When the initial uptake of tetrakis(dimethylamido)zirconium with no inhibitor on bare Mo(110) vs. a-SiO$_{2}$ (4.1 OH/nm²) (precursor partial pressure 10 Pa) is calculated with transition-state theory on r²SCAN+rVV10 (no better than guessing on published processes) (remark: this method missed its lab check on sticking probabilities; first steps on ideal surfaces, not a film's selectivity; one patch of a glass that a learned potential made; the slab has a lower form; this approach missed its lab check on selectivity; uptake on Mo(110) may be too high; uptake on SiO2 may be too high), the log10 of the ratio of the uptake rate on Mo(110) to that on SiO$_{2}$ at 150 °C is 0.0, the log10 of the ratio of the uptake rate on Mo(110) to that on SiO$_{2}$ at 250 °C is 0.0 and the log10 of the ratio of the uptake rate on Mo(110) to that on SiO$_{2}$ at 350 °C is 0.0.